Compound  Symmetry  Case  Method  Result
Ba2PbTiO6  Fm-3m  -  PBE  static dielectric constant 63
ZrIrSi2  Pmn21  cell parameters taken from TiIrSi2  revPBE  D(E) averaged from about 0.2 eV below to about 0.2 eV above E_F 0.427 states/eV per atom